Simulation summary

Task: estimate the r2SCAN+rVV10 result for Al3Sc(111) on NiSi2(110) (fluorite structure) (remark: this method failed its lab check).
Answer: W_sep 2.34 J m⁻², work of adhesion (lesser of the work of separation and twice the metal surface energy) 2.34 J m⁻² and angle of contact 56 °